DFT results

B2GP-PLYP-D3(BJ)//ωB97X-D3(BJ) run on gas-phase dissociative electron attachment e⁻ + SiMe2(vinyl) → SiMe(vinyl)⁻ + CH3 (remark: not checked against measurements) finished: minimum energy thermochemically required for the reaction at 0 K = 1.92 eV
ωB97M-V//ωB97X-D3(BJ) run on gas-phase ion-pair formation e⁻ + ZnH(NEtMe) → ZnH⁻ + NEtMe⁺ (rearranged) + e⁻ (remark: not checked against measurements) finished: minimum energy thermochemically required for the reaction at 0 K = 7.35 eV